Crystal, System, Theory, Remark, Work function [eV]
NpSeO5, "nitrogen on the oxygen site (N_O) (site 3 of 3) in a sheet, x_N = 5%", PBEsol, doubtful, 5.78